Calculated properties

LaNiGa2 (Cmmm), (131) surface; RPBE (remark: on (131), nearest to Ga); barrier to splitting gaseous N2 in RPBE 0.67 eV; barrier to splitting adsorbed N2 in RPBE 1.03 eV; transition-state energy for splitting N2 in RPBE 0.67 eV
Lu1 Os1 Si1(101) slab (Pnma); RPBE (remark: on (101), nearest to Os and Si); barrier to splitting gaseous N2 in RPBE 0.47 eV; barrier to splitting adsorbed N2 in RPBE 1.30 eV; transition-state energy for splitting N2 in RPBE 0.47 eV; energy of N2's fragments side by side in RPBE -1.11 eV
Ir1 Si1 Sm1(112) slab (I4<sub>1</sub>md); RPBE; barrier to splitting gaseous N2 in RPBE 1.36 eV; barrier to splitting adsorbed N2 in RPBE 1.61 eV; transition-state energy for splitting N2 in RPBE 1.36 eV; adsorption energy of whole N2 in RPBE -0.25 eV
TiV2Ru5Ge2 (R3m), (11-20) surface; RPBE (remark: on (11−20), nearest to Ru); barrier to splitting gaseous N2 in RPBE 0.18 eV
Ni8 P1 Pa2(010) slab (Amm2); RPBE; barrier to splitting gaseous N2 in RPBE 0.06 eV; barrier to splitting adsorbed N2 in RPBE 0.20 eV; adsorption energy of whole N2 in RPBE -1.20 eV; energy of N2's fragments side by side in RPBE -2.14 eV
Ge1 N1 V3(130) slab (Cmcm); RPBE; barrier to splitting gaseous N2 in RPBE 0.97 eV; transition-state energy for splitting N2 in RPBE 0.97 eV; adsorption energy of whole N2 in RPBE -0.28 eV; energy of N2's fragments side by side in RPBE -0.87 eV
Fe2 La1 Si2(001) slab (I4/mmm); RPBE; barrier to splitting gaseous N2 in RPBE 1.68 eV; barrier to splitting adsorbed N2 in RPBE 1.76 eV; transition-state energy for splitting N2 in RPBE 1.62 eV; adsorption energy of whole N2 in RPBE -0.14 eV; energy of N2's fragments side by side in RPBE 0.34 eV
B2 W7(010) slab (Cmmm); RPBE (remark: on (010), nearest to B and W); barrier to splitting gaseous N2 in RPBE 1.49 eV
La1 Ni2 P2(001) slab (I4/mmm); RPBE; barrier to splitting gaseous N2 in RPBE 1.82 eV; barrier to splitting adsorbed N2 in RPBE 2.32 eV; transition-state energy for splitting N2 in RPBE 1.82 eV; adsorption energy of whole N2 in RPBE -0.50 eV; energy of N2's fragments side by side in RPBE -0.88 eV
La2Rh2Pb (P4/mbm), (201) surface; RPBE (remark: on (201), nearest to Rh); barrier to splitting gaseous N2 in RPBE 1.85 eV; barrier to splitting adsorbed N2 in RPBE 1.94 eV; transition-state energy for splitting N2 in RPBE 1.85 eV; energy of N2's fragments side by side in RPBE 1.43 eV